Within CHGNet 0.3.0+D3(BJ) (machine-learned potential), Ga₃NP₂ in I4̄m2, No. 119 (-3% strain applied along the [001] axis) is found to have an average volume per atom of 16.9 Å3/atom.

Within r2SCAN+rVV10, SrLaZn₂Ga₂ in P3̄m1, No. 164 (remark: doubtful: it includes the strain energy of another functional's geometry) is found to have an E_f of -0.53 eV atom⁻¹.